DFT results

| Compound | Symmetry | Functional | Calculated energy gap [eV] |
|---|---|---|---|
| SnSi2O4 | Pmc21, No. 26 | HSE06 | 0.00 |
| LaCrSe3 | R-3, No. 148 | r2SCAN+rVV10 | 0.22 |
| Ag2ZnSiSe2Te2 | C2 | r²SCAN | 0.70 |
| Sc4AsTe3 | Cmmm, No. 65 | HSE06 | 0.00 |